Formula, Symmetry, Case, Theory, Remark, Result
Nb₃S₆Ti, P6₃22, "Nb–Ti exchange defect, charge: 0", r2SCAN meta-GGA, -, swap energy ΔE_swap for two nearby atoms 0.94 eV
(100)-oriented Sc₄SiTe₃ surface, P2/c, "terminated by half a plane of Te, with 2 Sc beneath", r2SCAN meta-GGA, -, work function Φ 4.52 eV
(110)-oriented Ho₂InPd₂ surface, P4/mbm, "terminated by half a plane of In, with Ho beneath", r2SCAN meta-GGA, -, tensile surface stress τ averaged over in-plane directions 1.1 N/m
ordered CuAlTe₁.₅S₀.₅, C2, "Co replacing Cu (Co(Cu)), optimal growth conditions for forming the defect", r2SCAN+rVV10 with HSE06 band edges, further charges may be stable, defect formation energy of the +1 charge state for E_F at the valence band edge 0.20 eV; defect formation energy of the 0 charge state for E_F at the valence band edge 0.81 eV; defect formation energy of the -1 charge state for E_F at the valence band edge 2.91 eV; defect formation energy of the -2 charge state for E_F at the valence band edge 5.33 eV; defect formation energy of the -3 charge state for E_F at the valence band edge 7.66 eV
(101̄1)-oriented O₃SiZn ilmenite surface, -, "O-terminated, with Si beneath, from the bulk band edges", HSE06 hybrid DFT, -, valence band maximum below the vacuum level 9.40 eV
P₂Sr₂Zn, Ibam, "Er replacing Sr (Er(Sr)), optimal growth conditions for forming the defect", r2SCAN+rVV10 with HSE06 band edges, -, defect formation energy of the +1 charge state for E_F at the valence band edge 0.31 eV; defect formation energy of the 0 charge state for E_F at the valence band edge 1.68 eV
Ni0.492Co0.508, Fm-3m, random alloy, r2SCAN meta-GGA, -, ΔH_f 0.01 eV/atom
PbSe, Cmcm, Se vacancy, r2SCAN+rVV10 with HSE06 band edges, further charges may be stable, "PL FWHM (300 K, hole capture, initial charge 0) 0.29 eV"
Tb3CuSnS7, P63, "F on S's site, site 6c at 0.12 0.26 0.58", HSE06 hybrid DFT, 4f levels left out, (+/−) defect level above the top of the valence band 2.00 eV; (+/−) defect level below the bottom of the conduction band 0.56 eV
TaSe, R-3m, -, r2SCAN+rVV10, -, d_NN(Ta–Se) 2.58 Å
cristobalite-type BAsO4, I-4, "Si on B's site, in the growth that favours it most", r2SCAN with HSE06 band edges, further charges may be stable, formation energy (E_F = E_g/2) 0.91 eV
Ga₉Ho₃Pt₂, Immm, "neutral Pt vacancy defect (Vac(Pt)), Pt-rich growth conditions", r2SCAN meta-GGA, -, energy of formation 2.20 eV